Calculated properties

- Ga7NAs6 (space group I-4m2, no. 119): DD-r2SCANH+SOC theoretical lowest direct bandgap 0.811 eV